First-principles data

LaLuO₃ in Pnma, No. 62 by DFT-HSE06 => median photon energy of the optical transitions 10.75 eV
anatase HfO₂ in I4₁/amd, No. 141, (110) face, 7.0 Å film by HSE06@PBE => theoretical band-gap energy 5.09 eV [measured: bulk HfO2 (phase not stated): band gap = 5.8 eV (approximate value)]
Ca₂MgSe₃ in Immm, No. 71 by DFT-PBEsol => orientationally averaged effective hole mass (harmonic average) 0.376 mₑ, Hill shear modulus 35.18 GPa, VRH Young's modulus 87.04 GPa, Hill-averaged Poisson ratio 0.237, longitudinal wave velocity of the polycrystalline aggregate 5.054 km s⁻¹
Co₂PdNi₄ in R-3m, No. 166, (11-20) face, 6.3 Å film by DFT-PBEsol => mean density of states in a window of roughly ±0.2 eV centred on E_F 1.409 states/eV per atom, spin polarisation of the electronic states near the Fermi level -77.62 %, largest local spin magnetic moment μ_spin 1.981 μ_B
YCu₆Ga₆ in C2/m, No. 12, Hg substituting for Ga (HgGa) (site 3 of 3), 1 in 12 by DFT-HSE06 => mean density of states in a window of roughly ±0.4 eV centred on E_F 0.215 states/eV per atom
Ba₃Pd₇In₂ in C2/m, No. 12, (100) face, 4.7 Å film by DFT-HSE06 => mean density of states in a window of roughly ±0.2 eV centred on E_F 0.383 states/eV per atom
La₂Pt₂In in P4/mbm, No. 127, (100) face, 3.9 Å film by DFT-PBEsol => work function φ 2.27 eV
Sc₂NO in C2/c, No. 15, (001) face, 4.4 Å film by WC => work function φ 0.98 eV
ordered HgGe₀.₅Si₀.₅P₂ in I-4, No. 82 by MACE-MPA-0+D3(BJ) (machine-learned potential) => volume 21.5 Å^3/atom
RbGaF₃ in P-1, No. 2 by HSEsol => theoretical band-gap energy 6.21 eV
InGa₂N₂As in P3m1, No. 156, neutral In-on-As antisite defect (InAs), 24-atom cell, from the pure elements by DFT (LDA) => formation energy 1.28 eV
A15 Mo₃Si in Pm-3n, No. 223, Re substituting for Si (ReSi), 1 in 8 by DFT (LDA) => mean density of states in a window of roughly ±0.4 eV centred on E_F 0.608 states/eV per atom
Zn₂SnSe₄ in I-42m, No. 121, In substituting for Sn (InSn), 1 in 5 by DFT-r2SCAN => lattice constant a 5.656 angstrom, c-axis length 11.23 angstrom, average distance from the dopant site to its 4 nearest neighbors 2.595 angstrom, change in average atomic volume -0.689 %
Lu₂Cu₂In in P4/mbm, No. 127, (101) face, 9.8 Å film by DFT-HSE06 (remark: doubtful: it includes the strain energy of another functional's geometry) => surface energy 1.34 J m⁻²
Cd₆S₄TeSe in C2, No. 5 by WC (remark: doubtful: it includes the strain energy of another functional's geometry) => E_f -0.46 eV per atom
CaTaGe in P4/nmm, No. 129, (101) face, 3.6 Å film by optPBE-vdW (remark: doubtful: it includes the strain energy of another functional's geometry) => surface energy 1.61 J m⁻²